Simulation summary

DFT (r2SCAN) predicts that Cu6 Si1 Zn5 (space group Cmmm, orthorhombic) has a Cu 3d partial density of states at the Fermi level per eV per Cu atom of 0.055, a Zn 3d partial density of states at the Fermi level per eV per Zn atom of 0.005 and a Si 3p partial density of states at the Fermi level per eV per Si atom of 0.24.
DFT (r2SCAN) gives Ca1 Ge1 H1 Ni1 (space group P4/nmm, tetragonal) a Ca 3d partial density of states at the Fermi level per eV per Ca atom of 0.17, a Ni 3d partial density of states at the Fermi level per eV per Ni atom of 0.57, a Ge 4s partial density of states at the Fermi level per eV per Ge atom of 0.018, a Ge 4p partial density of states at the Fermi level per eV per Ge atom of 0.43 and a H 1s partial density of states at the Fermi level per eV per H atom of 0.011.
DFT (r2SCAN) predicts that La3 Pd5 (space group P-62m, hexagonal) has a La 5d partial density of states at the Fermi level per eV per La atom of 0.53, a La 4f partial density of states at the Fermi level per eV per La atom of 0.047 and a Pd 4d partial density of states at the Fermi level per eV per Pd atom of 0.14.
DFT (r2SCAN) gives Cs4Ag3SrF12 (space group Im-3m) an Ag 4d partial density of states at the Fermi level per eV per Ag atom of 0.47, a Sr 4d partial density of states at the Fermi level per eV per Sr atom of 0.010 and a F 2p partial density of states at the Fermi level per eV per F atom of 0.076.
DFT (r2SCAN) predicts that Ca2 Ge2 Rh1 (space group C2/m, monoclinic) has a Ca 3d partial density of states at the Fermi level per eV per Ca atom of 0.26, a Rh 4d partial density of states at the Fermi level per eV per Rh atom of 0.45, a Ge 4s partial density of states at the Fermi level per eV per Ge atom of 0.019 and a Ge 4p partial density of states at the Fermi level per eV per Ge atom of 0.36.
DFT (r2SCAN) gives TaFeRuGe (space group F-43m) a Ta 5d partial density of states at the Fermi level per eV per Ta atom of 0.19, a Fe 3d partial density of states at the Fermi level per eV per Fe atom of 0.45, a Ru 4d partial density of states at the Fermi level per eV per Ru atom of 0.32, a Ge 4s partial density of states at the Fermi level per eV per Ge atom of 0.013 and a Ge 4p partial density of states at the Fermi level per eV per Ge atom of 0.14.
DFT (r2SCAN) gives Al3 Au2 Ca1 (space group C2/m, monoclinic) a Ca 3d partial density of states at the Fermi level per eV per Ca atom of 0.42, an Au 5d partial density of states at the Fermi level per eV per Au atom of 0.081 and an Al 3p partial density of states at the Fermi level per eV per Al atom of 0.40.
DFT (r2SCAN) predicts that Ca2 In3 Sn4 (space group C2/m, monoclinic) has a Ca 3d partial density of states at the Fermi level per eV per Ca atom of 0.31, an In 5s partial density of states at the Fermi level per eV per In atom of 0.092, an In 5p partial density of states at the Fermi level per eV per In atom of 0.22, a Sn 5s partial density of states at the Fermi level per eV per Sn atom of 0.052 and a Sn 5p partial density of states at the Fermi level per eV per Sn atom of 0.35.
DFT (r2SCAN) predicts that Ca1 Mg1 Sc2 (space group P4mm, tetragonal) has a Ca 3d partial density of states at the Fermi level per eV per Ca atom of 0.66 and a Sc 3d partial density of states at the Fermi level per eV per Sc atom of 0.84.
r2SCAN+rVV10 gives Bi1 La4 P1 Te2 (space group P2/m, monoclinic) a Te 5p partial density of states at the Fermi level per eV per Te atom of 0.073.
DFT (r2SCAN) gives Ca2 Cu1 Ir1 N1 (space group P4/mmm, tetragonal) a Ca 3d partial density of states at the Fermi level per eV per Ca atom of 0.33, an Ir 5d partial density of states at the Fermi level per eV per Ir atom of 0.37, a Cu 3d partial density of states at the Fermi level per eV per Cu atom of 0.043 and a N 2p partial density of states at the Fermi level per eV per N atom of 0.21.
DFT (r2SCAN) gives BaNi6Ga4 (space group P-6m2) a Ba 5d partial density of states at the Fermi level per eV per Ba atom of 0.47, a Ni 3d partial density of states at the Fermi level per eV per Ni atom of 0.59, a Ga 4s partial density of states at the Fermi level per eV per Ga atom of 0.065 and a Ga 4p partial density of states at the Fermi level per eV per Ga atom of 0.36.